With LDA, we obtain for Co3ZnGa2 (space group P4/mmm) an average DOS within approximately ±0.4 eV of the Fermi level of 0.598 states/eV per atom.
Calculations on a neutral Mg vacancy (site 1 of 4) in Mg9In2Al (space group P4/mmm) (48-atom supercell, elemental reference states) with r²SCAN yield a formation energy of 0.84 eV.
Calculations on the (11-20) facet of CoCu3Al6 (space group P3m1) (4.1 Å thin film) with WC yield a workfunction of 4.43 eV.
Calculations on Ti replacing vanadium in zircon-type bismuth vanadate (site fraction 1/6) with PBEsol yield a ΔE_sub of 0.75 eV.
Calculations on the (100) facet of HfPd5Cu2 (space group I4/mmm) (4.0 Å thin film) with r²SCAN yield a computed band gap of 0.00 eV.
With DSH, we obtain for La substituting for Ba (12-fold site) in Ba3Mg2Cu2Sb4 (space group P-3m1) (1 in 12) a computed largest spacing between adjacent energy levels near the Fermi level of 0.299 eV and a computed highest occupied to lowest unoccupied eigenvalue gap of 0.000 eV.
With HSE03, we obtain for CuGaBr4 (space group I-4) a computed largest spacing between adjacent energy levels near the Fermi level of 3.264 eV and a computed highest occupied to lowest unoccupied eigenvalue gap of 3.264 eV.
Calculations on the (11-20) surface of Cs2K2HgSb2 (space group R-3m) (9.1 Å film) with TM (remark: doubtful: it includes the strain energy of another functional's geometry) yield an E_surf of 0.24 J/m^2.